Calculated properties

## amorphous Si50K30Na20 oxide
r2SCAN+rVV10 results
remark: a learned potential made the glass
density: 2.389 g/cm³
Young's modulus: 42.2 GPa
mean coordination of the cations: 4.97
mean bond length: 2.260 Å
formation energy: -2.71 eV/atom

## a-Ge25Sb20Te22Se33
r2SCAN+rVV10 results
remark: a learned potential made the glass
density: 5.184 g/cm³
Young's modulus: 22.8 GPa
mean coordination: 2.77
mean bond length: 2.627 Å
formation energy: -0.0800 eV/atom

## W58Al17Fe15Cu10 amorphous alloy
DFT-r2SCAN results
remark: a learned potential made the glass
density: 14.04 g/cm³
mean coordination: 12.6
mean bond length: 2.772 Å
formation energy: 0.276 eV/atom

## a-Ge15Te78Se7
r2SCAN+rVV10 results
remark: a learned potential made the glass
density: 5.459 g/cm³
Young's modulus: 19.5 GPa
mean coordination: 2.43
mean bond length: 2.706 Å
formation energy: 0.0617 eV/atom

## a-(SiO2)0.726(B2O3)0.274
r2SCAN+rVV10 results
remark: a learned potential made the glass
density: 2.032 g/cm³
Young's modulus: 43.5 GPa
mean coordination of the cations: 3.56
mean bond length: 1.527 Å
formation energy: -2.79 eV/atom

## amorphous Si28Te72
r2SCAN+rVV10 results
remark: a learned potential made the glass
density: 4.546 g/cm³
Young's modulus: 15.3 GPa
mean coordination: 2.57
formation energy: 0.0227 eV/atom

## a-Ge14Sb20Te16Se50
r2SCAN+rVV10 results
remark: a learned potential made the glass
density: 4.903 g/cm³
Young's modulus: 16.1 GPa
mean coordination: 2.52
mean bond length: 2.563 Å
formation energy: -0.145 eV/atom

## Co85P15 amorphous alloy
DFT-r2SCAN results
remark: a learned potential made the glass
density: 8.343 g/cm³
mean coordination: 12.2
mean bond length: 2.486 Å
formation energy: -0.0439 eV/atom

## a-Ge35Te39Se26
r2SCAN+rVV10 results
remark: a learned potential made the glass
density: 4.996 g/cm³
Young's modulus: 21.2 GPa
mean coordination: 2.72
mean bond length: 2.551 Å
formation energy: -0.0436 eV/atom

## a-Ga15As44S41
a learned potential results
density: 3.680 g/cm³
number density: 39.18 atoms/nm³
mean coordination: 2.83

## a-Sn15Ge20As30Te35
r2SCAN+rVV10 results
remark: a learned potential made the glass
density: 5.526 g/cm³
Young's modulus: 29.5 GPa
mean coordination: 3.00
mean bond length: 2.685 Å
formation energy: 0.0175 eV/atom

## a-As50Sb20Se30 (at.%)
r2SCAN+rVV10 results
remark: a learned potential made the glass
density: 5.026 g/cm³
Young's modulus: 22.6 GPa
mean coordination: 2.74
mean bond length: 2.559 Å
formation energy: 0.0107 eV/atom